W(110) with adsorbed AlH2(N(CH3)2) / RPBE//rev-vdW-DF2 (remark: the same calculation in rev-vdW-DF2 missed its lab check) / adsorption energy (negative if bound) -2.26 eV / formation energy (against Al(s), CH4(g), NH3(g) and H2(g)) 0.50 eV
amorphous InGaO_x (In/Ga = 1/2), In atom (neighbours O at 2.15, 2.15, 2.16, 2.20, 2.21 and 2.63 Å; nearest metal Ga at 3.13 Å; 4.08 Å from the defect) at an O vacancy holding one H (charge 0; as H on metal; the missing O was bonded to 2 In and 1 Ga; nearest metals Ga at 1.6 Å, In at 2.2 Å, In at 2.7 Å, Ga at 3.1 Å and Ga at 3.4 Å) / DFT (r2SCAN) (remark: not checked against measurements; a learned potential made the glass; this method's Ga and In couplings were 30 to 70% too small in two measured radicals; the isotropic part lacks core polarization; this form is never the stable one in HSE06) / isotropic ¹¹⁵In hyperfine coupling 137 MHz / principal ¹¹⁵In hyperfine value (smallest in size) 134 MHz / principal ¹¹⁵In hyperfine value (middle in size) 135 MHz / principal ¹¹⁵In hyperfine value (largest in size) 143 MHz
metathesis reaction RhCl3 + Zn(C2H5)2 → Rh(C2H5)Cl2 + Zn(C2H5)Cl in the gas phase / ωB97M-V//ωB97X-D3(BJ) (remark: not checked against measurements; a ground state's spin is unsure) / activation enthalpy at 298 K (from separated reactants, singlet path) -34.3 kJ/mol
AlN(10-10), with one OH on each top Al and one H on each top N, after replacing 2.2 OH per nm² by F, reaction OH(surface) + 1/2 F2(g) → F(surface) + 1/2 O2(g) + 1/2 H2(g), surface unit cell of 0.93 nm² / r²SCAN+rVV10 (remark: not checked against measurements; the starting surface has a lower form) / mean reaction energy (from zero up to this coverage) -0.79 eV
reaction Co(tmeda)Cl* → CoCl* + tmeda* on Co/Si-terminated CoSi(100), tmeda: tetramethylethylenediamine / harmonic transition-state theory on rev-vdW-DF2 (remark: this method missed its lab check on barriers; the barrier may be far too high, as the path may not begin at the reactant's lowest pose; DFT didn't follow the whole path) / log10 of the forward rate constant in s⁻¹ (200 °C) 5.1 / log10 of the forward rate constant in s⁻¹ (300 °C) 6.6 / log10 of the forward rate constant in s⁻¹ (400 °C) 7.7 / log10 of the backward rate constant in s⁻¹ (300 °C, per site at unit coverages) 6.7
gaseous SiHCl2OCHO / ωB97X-D3(BJ) / dipole moment 1.41 D
gaseous SnCl4(NHMe2), name: tetrachloro(dimethylamine)tin / ωB97X-D3(BJ) / Sn-Cl distance (center to ligand) 2.324 Å / Sn-N distance 2.328 Å / smallest Cl-Sn-Cl angle 95 degrees / largest Cl-Sn-Cl angle 122 degrees / smallest Cl-Sn-N angle 84 degrees / largest Cl-Sn-N angle 179 degrees
reaction Ru(acac)3(g) + 9/2 H2(g) → Ru(s) + 3 CH3CCH(g) + 3 C2H2(g) + 6 H2O(g), acac: acetylacetonate / rev-vdW-DF2 (remark: this method missed its lab check, putting depositions too far uphill) / electronic reaction energy 10.95 eV / reaction free energy with each gas at 1 bar (200 °C) 5.22 eV / reaction free energy with each gas at 1 bar (300 °C) 4.02 eV / reaction free energy with each gas at 1 bar (400 °C) 2.84 eV
AlF + Cl⁻ channel of DEA to gaseous AlFCl / CCSD(T)//ωB97X-D3(BJ) (remark: not checked against measurements) / thermochemical threshold energy at 0 K -0.68 eV
InF3 surface with (01-12) orientation, ligand transfer F* + Sn(acac)2 → acac* + SnF(acac), which hands acac to a top In atom (originally bonded to 6 F), surface unit cell of 1.17 nm² / HSE06-D3(BJ)//r²SCAN+rVV10 (remark: not checked against measurements; crowded by its periodic images) / adsorption energy before reaction (negative if bound) -1.75 eV
C2 adsorbate on a Sc/Si-terminated ScSi(010) slab (bulk axes c < a < b) / rev-vdW-DF2 / shortest bond from adsorbate C to surface Si 2.01 Å / shortest bond from adsorbate C to surface Sc 2.20 Å / C-C bond length within the adsorbate 1.33 Å
a Si dangling bond (backed by one Ge, one O and one Si) with added H near the interface of HfO2/SiO2 on Si0.75Ge0.25(001) strained to Si, 0.6 Å into the Si0.75Ge0.25 from interface 1, the upper (001) face of Si0.75Ge0.25 against SiO2 / HISS (remark: one site in one model; shallow levels aren't counted; a lower structure may be missing) / stable charge across the gap of Si0.75Ge0.25 0.00 e
DyAlO3 crystallized in a perovskite lattice, Pnma, cell relaxed at zero pressure, pseudocubic frame with a ≤ b ≤ c / DFT (LDA) (remark: the same calculation in r2SCAN+rVV10 missed its lab check) / soft-mode frequency along a 218 cm-1 / soft-mode frequency along b 220 cm-1 / soft-mode frequency along c 220 cm-1 / soft-mode share of the ionic permittivity along a 0.62 / soft-mode share of the ionic permittivity along b 0.32 / soft-mode share of the ionic permittivity along c 0.32
amorphous GaZnO_x (Ga/Zn = 5/1), Ga atom (with a share of the trapped electrons; neighbours O at 1.91, 1.96 and 1.99 Å; nearest metal Ga at 2.80 Å; 1.75 Å from the defect) at an O vacancy (charge 0; the missing O was bonded to 2 Ga and 2 Zn; nearest metals Ga at 1.5 Å, Ga at 1.7 Å, Zn at 2.5 Å, Zn at 2.6 Å and Ga at 3.3 Å) / DFT (r2SCAN) (remark: a learned potential made the glass) / gain of s electrons in the atom's sphere (relative to the same atom without the defect) 0.12
low quartz (SiO2), Cu(i)-N(O), charge +2, spin 1, about C1 symmetry, nucleus: N with 2 Si at 1.76 to 1.77 Å and 1 Cu at 1.85 Å, part of the defect and with the most spin / r²SCAN on HSE06 geometries / quadrupole coupling eQVzz/h of ¹⁴N 3.89 MHz / net spin on the atom (in its Voronoi cell) 0.911 electrons
Si(001)-(2×1), bare except at the reaction site, reaction SH* → S* + H* (decomposition of an adsorbed fragment; the group's H moves to a surface Si atom that is two bonds from its site, and its S atom bonds to a surface Si atom that is two bonds from its site) at the two atoms of one dimer (Si-SH and Si-H), surface cell area 2.36 nm² / RPBE//r²SCAN+rVV10 (remark: not checked against measurements) / reaction energy (to the product, at the best site found) -0.44 eV